LaTiO3 [R-3c], Cl substituting for O, 1 in 18; MS1; density of electronic states g(E) within roughly 0.4 eV on either side of the Fermi level: 0.512 states/eV per atom
Sr3Ti2RhO9 [P-3m1]; r2SCAN; density of electronic states g(E) within roughly 0.4 eV on either side of the Fermi level: 0.220 states/eV per atom; DOS spin polarization near EF: -65.66 %; maximum local spin moment: 0.532 μ_B
Sn4Ni2Pd [R-3m, #166], neutral tin-on-palladium antisite, 28-atom supercell, elemental reference states; r2SCAN (remark: doubtful); formation energy E_f: 1.5 eV
NbRuCo, (11-20) film, about 8 Å thick, with Cu for the outermost Co; HSE06; calculated E_gap: 0.0 eV